Computed values

- bixbyite In2O3, Cu replacing In, charge -1, spin 1/2, on the In site with 6 O at a mean 2.19 Å, about C2 symmetry, nucleus: In with 6 O at 2.13 to 2.23 Å, 3.72 Å from the atom with the most spin, mean of 2 alike: HSE06 (remark: the isotropic part lacks core polarization) isotropic ¹¹⁵In hyperfine coupling a -3.81 MHz, axial ¹¹⁵In hyperfine coupling b (A∥ = a + 2b) 1.12 MHz
- monoclinic ZnGaInO4 [No. 10], Mn replacing Ga, Ga and Zn ordered in rows, charge +2, spin 1, about Cs symmetry, nucleus: In with 6 O at 2.15 to 2.34 Å, 3.61 Å from the atom with the most spin: r²SCAN on HSE06 geometries (remark: the isotropic part lacks core polarization) isotropic ¹¹⁵In hyperfine coupling a 7.28 MHz, axial ¹¹⁵In hyperfine coupling b (A∥ = a + 2b) 1.52 MHz